We ran GGA-PBEsol on a neutral vacancy on the Mg sublattice in intermetallic Mg₂La₃In₄ (#12) (36-atom cell, μ_i = μ_i(pure element)) and found that its formation energy E_f is 1.1 eV.

When a neutral Ir vacancy in Ti3Ir (Fm-3m) (32-atom cell, Ir-rich) is calculated with mBEEF (remark: doubtful: it includes the strain energy of another functional's geometry), the formation energy E_f is 5.4 eV.

We ran BEEF-vdW on a neutral vacancy on the Al sublattice in InAlAsSb (#156) (36-atom cell, μ_i = μ_i(pure element)) (remark: doubtful) and found that its formation energy E_f is 2.4 eV.

We ran r2SCAN+rVV10 on a neutral vacancy on the F sublattice in KMnF₂Cl₂ (#12) (24-atom cell, μ_i = μ_i(pure element)) (remark: not the ground state; doubtful: it includes the strain energy of another functional's geometry) and found that its formation energy E_f is 3.4 eV.

When a neutral Ru vacancy (next to 2 Al and 6 Ti) in Ti2Ru3RhAl2 (Pmm2) (32-atom cell, from the pure elements) is calculated with r2SCAN+rVV10, the formation energy E_f is 2.9 eV.

We ran MS-B86bl on a neutral vacancy on the Al sublattice (next to 4 Rh and 4 Ru) in intermetallic Ru₂RhAl₃ (#123) (24-atom cell, μ_i = μ_i(pure element)) (remark: doubtful: it includes the strain energy of another functional's geometry) and found that its formation energy E_f is 4.6 eV.

When a neutral vacancy on the P sublattice (site 3 of 4) in Al₅P₄As (#8) (50-atom cell, μ_i = μ_i(pure element)) is calculated with PET-OMat-S (machine-learned potential), the formation energy E_f is 3.9 eV.

We ran GGA-PBEsol on a neutral Ir-on-Ga antisite defect (site 1 of 2) in intermetallic FeIr₄ZnGa₂ (#123) (32-atom cell, μ_i = μ_i(pure element)) and found that its formation energy E_f is 2.1 eV.

We ran vdW-DF2 on a neutral Te-on-Pd antisite defect in palladium telluride (Pd₂Te₃) (#166) (Te-rich case, periodic cell with 35 atoms) (remark: doubtful: it includes the strain energy of another functional's geometry) and found that its formation energy E_f is 2.2 eV.

We ran r²SCAN on a neutral vacancy on the Se sublattice in Bi₃Se₃O (#176) (28-atom cell, μ_i = μ_i(pure element)) (remark: doubtful) and found that its formation energy E_f is 1.4 eV.

We ran HSE on a neutral vacancy on the Al sublattice in intermetallic Ca₃Pd₄Al₄ (#121) (33-atom cell, μ_i = μ_i(pure element)) (remark: doubtful: it includes the strain energy of another functional's geometry) and found that its formation energy E_f is 1.6 eV.

We ran HSE on a neutral vacancy on the Te sublattice (site 5 of 5) in lanthanum bismuth telluride (La₄BiTe₇) (#115) (24-atom cell, μ_i = μ_i(pure element)) (remark: doubtful: it includes the strain energy of another functional's geometry) and found that its formation energy E_f is 3.7 eV.

When a neutral Sr vacancy (site 5 of 7) in BaSr15 (P4/mmm) (32-atom cell, Sr-rich) is calculated with r2SCAN+D3(BJ)-ATM+SOC (remark: doubtful: it includes the strain energy of another functional's geometry), the formation energy E_f is 1.2 eV.

When a neutral vacancy on the Tl sublattice in TlGeI₃ (#62) (40-atom cell, μ_i = μ_i(pure element)) is calculated with MACE-MPA-0 (machine-learned potential), the formation energy E_f is 1.0 eV.

When a neutral Cu-on-Co antisite defect in intermetallic CoNi₃Cu₄ (#99) (32-atom cell, μ_i = μ_i(pure element)) is calculated with GGA-PBEsol, the formation energy E_f is -0.2 eV.

When a neutral Cd-on-Hg antisite (site 2 of 3) in CdHgSe2 (P3m1) (36-atom cell, from the pure elements) is calculated with r²SCAN, the formation energy E_f is -1.0 eV.